NaBiTi$_2$O$_6$ in P4mm, No. 99 by PBE+U (remark: doubtful: it includes the strain energy of another functional's geometry) -> relative energy vs. the P4/mmm polymorph -1.00 meV per atom
NiFe in R-3m by LDA (remark: doubtful: it includes the strain energy of another functional's geometry) -> relative energy vs. the P4/mmm polymorph 58.32 meV per atom